Q: What does r2SCAN give for Sc3AsSe2 (space group Immm)?
A: The calculated density is 4.97 g/cm^3, the energy relative to competing phases is 6 meV atom⁻¹ and the D(EF) is 0.49 per eV per atom.

Task: estimate the r2SCAN+D4 result for Sb3AsTe6 (space group P21/m).
Answer: calculated density 5.90 g/cm^3 and energy relative to competing phases 43 meV atom⁻¹

Q: What does r2SCAN+U+rVV10 give for Mg2MnF6 (space group P-31m)?
A: The calculated density is 3.53 g/cm^3 and the energy relative to competing phases is 23 meV atom⁻¹.

Task: estimate the r2SCAN result for BiScO4 (space group P2/c).
Answer: calculated density 6.97 g/cm^3, energy relative to competing phases 25 meV atom⁻¹ and atomisation energy per atom 5.06 eV atom⁻¹